Computed values

Sn-doped AlSb (F-43m, 6.25% of Al sites substituted, 1.1×10²¹ cm⁻³), non-SOC calculation, ordered array of charge-neutral dopants, undoped r2SCAN+rVV10 cell parameters / TASK on r2SCAN geometries (remark: not checked against measurements) / L-valley offset from the conduction band edge in the undoped material 0.373 eV / energy separation of the Γ valley from the lowest conduction band minimum in the undoped crystal 0.956 eV